DFT results

[r2SCAN+rVV10] (112) surface of tetragonal (P42/nmc) ZrO2, indexed on the primitive cell, with water at a chemical potential of -1.0 eV from a free molecule's energy at 0 K, lowest termination found (remark: this method missed its lab check): surface energy = 1.09 J/m²
[r2SCAN+rVV10] (110) surface of polar orthorhombic (Pmn21) HfO2, with water at a chemical potential of -1.5 eV from a free molecule's energy at 0 K, lowest termination found (remark: this method missed its lab check): surface energy = 1.57 J/m²
[r2SCAN+rVV10] monoclinic P21/c Hf0.5Zr0.5O2(110), with water at a chemical potential of -1.5 eV from a free molecule's energy at 0 K, lowest termination found (remark: this method missed its lab check): surface energy = 1.56 J/m²